Calculated properties

## Ge2Sn3 [R3m], +3% biaxial strain in the (0001) plane
DFT-r2SCAN results
lattice constant a: 4.536 Å
lattice constant c: 53.13 Å
density: 5.277 g/cm³
mean distance to the nearest neighbour: 2.677 Å
shortest distance from Sn to its first shell of neighbours: 2.655 Å
longest distance from Sn to its first shell of neighbours: 2.859 Å

## PdCu2In [P4/mmm]
DFT-r2SCAN results
lattice constant a: 3.907 Å
lattice constant c: 3.825 Å
density: 9.905 g/cm³
mean distance to the nearest neighbour: 2.734 Å

## RbK3Zn2As2H2 [Pm], -2.4% uniaxial strain along [001]
DFT-r2SCAN results
lattice constant a: 7.010 Å
lattice constant b: 4.185 Å
lattice constant c: 9.394 Å
density: 3.096 g/cm³
mean distance to the nearest neighbour: 2.337 Å
shortest distance from As to its first shell of neighbours: 2.414 Å

## ordered InP<sub>0.2</sub>Sb<sub>0.8</sub> [Imm2, orthorhombic]
DFT-r2SCAN results
lattice constant a: 4.550 Å
lattice constant b: 22.75 Å
lattice constant c: 6.401 Å
density: 5.474 g/cm³
mean distance to the nearest neighbour: 2.730 Å